Simulation summary

r2SCAN gives Ge11C in P3m1 a volumetric mass density of 5.337 g/cm³, a mean NN distance of 2.336 angstrom, a lattice parameter a of 3.887 angstrom, a unit-cell edge length c of 19.28 angstrom and a mean first-shell distance ⟨R⟩ for the Ge site of 2.405 angstrom.

r2SCAN gives LiLu₂TaO₆ in P2₁/c a volumetric mass density of 9.069 g/cm³, a mean NN distance of 2.026 angstrom, a lattice parameter a of 5.251 angstrom, a cell length b of 5.516 angstrom, a unit-cell edge length c of 9.363 angstrom and a conventional unit cell angle β of 121.1 deg.

PBEsol gives SmAs2O4Br in P4/mmm a volumetric mass density of 6.358 g/cm³, a mean NN distance of 2.227 angstrom, a lattice parameter a of 3.652 angstrom, a unit-cell edge length c of 8.697 angstrom and a ⟨d_NN⟩ (As site, 4-fold coordination) of 2.036 angstrom.

HSE06 predicts that copper(I) nitrate (CuNO₃) in R3̄c has a volumetric mass density of 3.861 g/cm³, a mean NN distance of 1.449 angstrom, a lattice parameter a of 4.816 angstrom, a unit-cell edge length c of 16.12 angstrom and a ⟨d_NN⟩ (Cu site, 6-fold coordination) of 2.256 angstrom.

r2SCAN gives CaMgAsBr in P4/nmm a volumetric mass density of 3.626 g/cm³, a mean NN distance of 2.812 angstrom, a lattice parameter a of 4.597 angstrom, a unit-cell edge length c of 9.502 angstrom and a ⟨d_NN⟩ (Ca site, 4-fold coordination) of 2.917 angstrom.

r2SCAN predicts that RuPtGaAl in F4̄3m has a volumetric mass density of 11.87 g/cm³, a mean NN distance of 2.614 angstrom, a lattice parameter a of 6.036 angstrom and a ⟨d_NN⟩ (Ga site, 8-fold coordination) of 2.614 angstrom.

r2SCAN gives Zr3Pt2 in P-3m1 a volumetric mass density of 10.18 g/cm³, a mean NN distance of 2.760 angstrom, a lattice parameter a of 4.548 angstrom, a unit-cell edge length c of 6.042 angstrom and a mean first-shell distance ⟨R⟩ for the Zr site of 3.062 angstrom.

r2SCAN gives Li2Ca2PAs in P-6m2 a volumetric mass density of 2.770 g/cm³, a mean NN distance of 2.687 angstrom, a lattice parameter a of 4.303 angstrom, a unit-cell edge length c of 7.474 angstrom and a ⟨d_NN⟩ (Ca site, 12-fold coordination) of 3.109 angstrom.